Calculated properties

BaTiGe₂O₇ in C2
functional: r2SCAN
mean atoms-in-molecules (AIM) basin volume for Ba: 22.1 Å³
mean atoms-in-molecules (AIM) basin volume for Ti: 7.3 Å³
mean atoms-in-molecules (AIM) basin volume for Ge: 8.0 Å³
mean atoms-in-molecules (AIM) basin volume for O: 14.5 Å³

Cu₃NbTe₂S₂ in Cmm2
functional: r2SCAN
energy separation between the two highest valence bands: 0.00 eV

La₈AgAl₂ in Immm
functional: r2SCAN
5d-projected electron count per La site in the occupied bands: 2.3
occupied La 5d band center relative to the Fermi level: -1.19 eV
4f-projected electron count per La site in the occupied bands: 0.1
occupied La 4f band center relative to the Fermi level: -0.84 eV
4d-projected electron count per Ag site in the occupied bands: 9.7
occupied Ag 4d band center relative to the Fermi level: -4.78 eV

YCo₂Ge₂ in I4/mmm
functional: r2SCAN
ħω_p: 3.47 eV
Fermi velocity vF (rms): 3.88 ×10⁵ m/s
λ × ρ0: 16.7 ×10⁻¹⁶ Ω m²
lowest plasma frequency ωp: 3.12 eV
maximum plasma energy ħω_p: 4.08 eV
resistivity–mean free path product along the best axis: 12.8 ×10⁻¹⁶ Ω m²

Sr₂InSn in P4/mmm
functional: r2SCAN
mean atoms-in-molecules (AIM) basin volume for Sr: 21.5 Å³
mean atoms-in-molecules (AIM) basin volume for In: 42.8 Å³
mean atoms-in-molecules (AIM) basin volume for Sn: 47.1 Å³

Ba₃Ni(CN)₃ in P6₃/m
functional: r2SCAN
maximum ρλ over the transport axes: 181 ×10⁻¹⁶ Ω m²

Sc3HfAl8 in P3m1
functional: r2SCAN
unscreened free-carrier plasma energy ħω_p: 3.18 eV
lowest principal unscreened plasma frequency: 2.80 eV
lowest plasmon energy ħω_pl: 15.39 eV
solar absorptivity of the opaque material: 41 %
luminous transmittance T_lum for a 10 nm thin film: 17 %
bandwidth of hyperbolic dispersion: 0.00 eV

BaCr₂S₃ in Cmcm
functional: r2SCAN
magnetic moment: 0.0 μB/atom

FeNi₃Rh₂ in C2/m
functional: r2SCAN
magnetic moment: 1.2 μB/atom

LaAg₃Al in I4mm
functional: r2SCAN
mean imaginary part of the interband dielectric function from 800 to 2500 nm: 42

PrCo₃Ga₂ in P6/mmm
functional: r2SCAN
total magnetization excluding 4f moments: 0.00 μB per formula unit

Cs₂YGaI₆ in Fm-3m
functional: r2SCAN+rVV10
5p-projected electron count per I site in the occupied bands: 5.4
centroid of the occupied I 5p PDOS (E_VBM = 0): -1.96 eV

YPu₂F₈ in C2/m
functional: r2SCAN+U
bandgap calculated with spin–orbit coupling (SOC): 0.00 eV

MgAu₂In₂ in Pmmn
functional: r2SCAN
mean atoms-in-molecules (AIM) basin volume for Mg: 6.4 Å³
mean atoms-in-molecules (AIM) basin volume for Au: 28.2 Å³
mean atoms-in-molecules (AIM) basin volume for In: 21.6 Å³

Na₃Th(PO₄)(P₂O₇) in P-1
functional: r2SCAN shifted to the HSE06 gap
optical absorption edge at 1 μm⁻¹ (direct transitions only): 7.19 eV
calculated absorption onset relative to the band gap: 0.14 eV
optical absorption edge at 10 μm⁻¹ (direct transitions only): 7.45 eV
direct contribution to the absorption coefficient at 589 nm: 0.00 per μm
limiting efficiency of a 0.5-micrometre-thick solar cell based on the direct absorption spectrum: 0.0 %

Ba2Pt3RuO12 in R-3m
functional: r2SCAN
EFG Vzz (Ba): -3.62 ×10²¹ V/m²
η of the EFG at Ba: 0.02
magnitude of the Ba quadrupole coupling constant: 20.6 MHz
Ba NQR frequency ν_NQR (highest line): 10.3 MHz
EFG Vzz (Ru): -3.04 ×10²¹ V/m²
η of the EFG at Ru: 0.03